When Co3Si (Pm-3m, cubic) ((111) in-plane biaxial strain of +1.5%, no out-of-plane cell relaxation) is calculated with PBEsol+DMFT, the largest lasting moment of a d shell in the paramagnet is 0.545 μB, the largest instantaneous moment of a d shell is 1.518 μB and the mass enhancement of the quasiparticles is 1.948.
We ran PET-OMat-S (machine-learned potential) on Be2CdS2Se (Cmc21, orthorhombic) and found that its lowest optical phonon at the zone centre (negative if imaginary) is 58.98 cm⁻¹.
When LaAgPb (P63mc) is calculated with hybrid DFT (HSE06), the calculated band gap is 0.00 eV.
We ran BEEF-vdW on WMo2Cr (F-43m, cubic) ((001) in-plane biaxial strain of -0.75%) and found that its lowest optical phonon at the zone centre (negative if imaginary) is 180.3 cm⁻¹.